{"compound": "aluminum nitride", "system": "sulfur-oxygen pair (S(N)–O(N))", "method": "r2SCAN meta-GGA", "pairing energy for (O(N)-S(N)) (q = +2) formed from O(N) (q = +1) + S(N) (q = +1) (energy released on pairing) [eV]": -0.46, "pairing energy for (O(N)-S(N)) (q = 0) formed from O(N) (q = -1) + S(N) (q = +1) (energy released on pairing) [eV]": 1.24}
{"compound": "wurtzite ZnO", "space_group": "P63mc", "system": "O vacancy, in the growth that favours it most", "method": "r2SCAN with HSE06 band edges", "remark": "further charges may be stable", "formation energy ΔEf with the Fermi level at the center of the bandgap [eV]": 0.30}